First-principles data

| compound | symmetry | case | method | remark | result | expt. |
|---|---|---|---|---|---|---|
| Ga3SiCP2N | Pm | - | DFT (r2SCAN) | - | cell volume per atom 15.0 Å^3/atom | - |
| LaZn2Ga | Pmma | - | DFT (r2SCAN) | - | cell volume per atom 20.4 Å^3/atom | - |
| PdNiSn4 (1 0 1) | P4/mmm | film thickness 11.0 Å | hybrid DFT (HSE06) | - | calculated band gap 0.00 eV | - |
| ScTe4 | - | (100)-cut slab, ~13 Å thick, outermost Te replaced by S | HSE12s+SOC | - | WF 5.63 eV | - |
| PbHfO3 (0 1 0) | P2_1/m | film thickness 6.9 Å | DFT (PBEsol) | - | surface energy σ 0.83 J m-2 | - |
| Sr2AuZn3 | Fmmm | cadmium on the zinc site (Cd_Zn) (site 2 of 2), 1 in every 18 substituted | hybrid DFT (HSE06) | - | substitution energy -0.03 eV | - |
| K2NaNbO4 (1 0 0) | I-4 | film thickness 5.7 Å | hybrid DFT (HSE06) | - | conduction band minimum below the vacuum level 0.70 eV | - |
| ScIn2AlN4 | Amm2 | - | SCAN | - | calculated widest DOS gap near the Fermi level EF 1.613 eV; calculated E_gap (HOMO-LUMO) 1.613 eV | - |
| Ba2SrMnS4O2 | I4/mmm | - | DFT (PBEsol) | - | E_form -1.56 eV per atom | - |
| Sc2ZrO | Cmmm | - | MACE-MPA-0 (machine-learned potential) | - | bulk elastic modulus 113 GPa | - |
| AgTlRhF6 | P312 | neutral copper interstitial (Cu_i), 27 atoms per supercell | DFT (PBEsol) | - | DOS within ~0.4 eV of EF 0.668 states/eV per atom; spin polarisation in the vicinity of the Fermi level -21.44 %; net spin magnetisation per cell 1.945 μ_B; maximum local spin moment 0.578 μ_B | - |
| MgCr5TeSe7 | R3m | - | DFT (r2SCAN) | - | E_form -0.83 eV per atom | - |
| InGaSe3 | Cc | neutral gallium antisite on the indium site (Ga_In), 30 atoms per supercell | DFT (PBEsol) | - | calculated widest DOS gap near the Fermi level EF 0.814 eV; calculated E_gap (HOMO-LUMO) 0.814 eV | - |
| Rb2TiCl4Br2 | I4/mmm | - | hybrid DFT (HSE06) | - | calculated band gap 3.11 eV | - |
| Ti2RuPt5 | Pbam | neutral Pt-on-Ru antisite, 32-atom cell | OFR2 | - | DOS within ~0.4 eV of EF 0.496 states/eV per atom | - |
| SrCa2YPt | P2/m | potassium on the strontium site (K_Sr), 1 in every 6 substituted | hybrid DFT (HSE06) | - | substitution energy 0.43 eV | - |
| Co4PtNi | Pmm2 | (110) surface, 4.1 Å film | DFT (PBEsol) | - | DOS within ~0.2 eV of EF 1.126 states/eV per atom; spin polarisation in the vicinity of the Fermi level -75.57 %; maximum local spin moment 1.886 μ_B | - |
| BaAg2SiS2Te2 (1 0 0) | C2 | film thickness 14.2 Å | HSE12s | doubtful: the cells may differ in a second way, such as a distortion that only some of them made, so their differences needn't come from the stated change | calculated Eg^dir 2.064 eV | - |
| AgInSe2 | R-3m | cobalt on the silver site (Co_Ag), 1 in every 7 substituted | hybrid DFT (HSE06) | - | calculated E_gap (HOMO-LUMO) 0.000 eV | - |
| Cs2In3 | I4/mmm | - | DFT (PBEsol) | - | G_VRH 10.98 GPa; Young's modulus (Voigt–Reuss–Hill average) 27.51 GPa; C11 47.76 GPa; C12 9.48 GPa; C13 6.63 GPa; C33 30.62 GPa | - |
| AgHg2AlSe4 | I-42m | gallium on the mercury site (Ga_Hg), 1 in every 8 substituted | SevenNet-0+D3(BJ) (machine-learned potential) | - | substitution energy -0.87 eV | - |
| litharge (PbO) | - | - | r2SCAN+rVV10 | - | calculated widest DOS gap near the Fermi level EF 1.482 eV; calculated E_gap (HOMO-LUMO) 1.482 eV | band gap 1.92 eV (α-PbO litharge, tetragonal) |
| Y2CrMoCSi2 (0 1 0) | Cm | film thickness 3.7 Å | DFT (r2SCAN) | - | surface energy σ 2.02 J m-2 | - |
| ZnWO4 | P2/c | As substituting for O (2-fold site), 1 in 16 | DFT (r2SCAN) | - | substitution energy 6.26 eV | - |
| NaBa2Ta3O9 | P-3m1 | neutral tantalum self-interstitial (Ta_i), relative to the pure elements, supercell of 30 atoms | hybrid DFT (HSE06) | doubtful: it includes the strain energy of another functional's geometry | E_f 6.96 eV | - |
| La2Pd3TiSn4 | C222 | bismuth on the tin site (Bi_Sn) (site 2 of 3), 1 in every 12 substituted | r2SCAN+SOC | doubtful: it includes the strain energy of another functional's geometry | substitution energy 0.74 eV | - |
| AuGaSe2 | P4_2/m | neutral gallium vacancy (V_Ga), 32 atoms per supercell | DFT (r2SCAN) | - | average outward displacement of the defect's nearest neighbors -0.100 angstrom; maximum change in position of a host atom 1.044 angstrom | - |
| Mg5Ag4Zn | P4/mmm | - | r2SCAN+rVV10 | - | DOS within ~0.2 eV of EF 0.237 states/eV per atom | - |
| CsLi2YBr6 | P1 | neutral bromine vacancy (V_Br) (site 4 of 6), 30 atoms per supercell | hybrid DFT (HSE06) | - | average outward displacement of the defect's nearest neighbors 0.597 angstrom; maximum change in position of a host atom 1.177 angstrom | - |
| CaY3Zr2N6 | C2/m | - | optB88-vdW | - | DOS within ~0.4 eV of EF 0.147 states/eV per atom | - |
| SnSb2Te4 | R-3m | molybdenum on the tin site (Mo_Sn), 1 in every 4 substituted | r2SCAN+rVV10 | - | substitution energy 1.67 eV | - |
| Mg2Cd3ZnTe6 | Cm | - | DFT (r2SCAN) | - | cell parameter a 15.12 angstrom; lattice constant b 4.557 angstrom; cell length c 12.94 angstrom | - |